Computed values

Formula, Symmetry, System, Functional, Result
VRu5, Cmmm, keeping the VNi5 lattice, DFT (PBEsol), "near-Fermi-level density of states (DOS, window half-width ≈ 0.2 eV) 0.805 states/eV per atom"
TaMo3, Fm-3m, -, DFT (r2SCAN), bulk resistivity at room temperature 5.8 μΩ cm